Compound & Space group & Case & Method & Result \\
\hline
YLuAl2O6 & P-3m1 & - & revPBE & directionally averaged hole effective mass (harmonic mean) 1.335 m_0 \\
Na2MoO4 & Fd-3m & +1% uniaxial strain along [001] & PBEsol+U & directionally averaged hole effective mass (harmonic mean) 5.845 m_0; strain energy 0.243 meV per atom; σ (uniaxial, tension positive) 0.825 GPa \\
Sc2GaN3 & P-3m1, trigonal & +1.2% biaxial strain in the (0001) plane & r2SCAN meta-GGA & directionally averaged hole effective mass (harmonic mean) 0.681 m_0; strain energy 4.927 meV per atom; direction-averaged in-plane stress σip (positive for tension) 6.014 GPa \\
Mg5ZnO6 & C2/m, monoclinic & - & DFT (PBE) & directionally averaged hole effective mass (harmonic mean) 1.692 m_0 \\
Ge4S2SeTe & Pm & +2% biaxial strain in the (001) plane & DFT-LDA & directionally averaged hole effective mass (harmonic mean) 0.390 m_0; direction-averaged in-plane stress σip (positive for tension) 1.929 GPa \\
Al6TeO12 & R-3 & - & DFT-LDA & directionally averaged hole effective mass (harmonic mean) 1.112 m_0 \\
Ge2Ga2O5 & P-3m1 & at 1 GPa & rev-vdW-DF2 & directionally averaged hole effective mass (harmonic mean) 1.020 m_0 \\
In3Al3P4As2 & Cm, monoclinic & +1.6% biaxial strain in the (010) plane, other dimensions held & PBEsol+D3 & directionally averaged hole effective mass (harmonic mean) 0.231 m_0 \\